Computed values

r2SCAN+rVV10 run on H-Ge(111) surface with each top Ge atom singly terminated, etch step (*Ge)GeH2F + HF(g) → *GeH + GeH2F2(g) (HF breaking the last Ge-Ge back bond), A_cell = 1.25 nm² finished: equilibrium length of the product's new Ge-H bond = 1.54 angstrom
r2SCAN+rVV10 run on F/Si₀.₅Ge₀.₅(100)-(2×1) at a coverage of one F on each dimer atom, etch step (*Ge)(*Si)GeF2 + H(g) → (*Si)GeHF2 + *Ge• (H• breaking the Ge-Ge back bond; once the site has reacted with 1 F2), at a site with one Ge that starts bonded to F at 1.72, F at 1.78, Si at 2.40 and Ge at 2.43 Å, whose 2.43 Å bond breaks, 1.22 nm² cell (remark: one random arrangement of the alloy) finished: equilibrium length of the product's new Ge-H bond = 1.52 angstrom